In experiments on PbSnF4 (fluorite, Fm-3m), the band gap is 3.5 eV (quenched to room temperature). hybrid DFT (HSE06) predicts that PbSnF4 (lead tin fluoride) in P2/c, No. 13 has a calculated electronic band gap of 4.29 eV.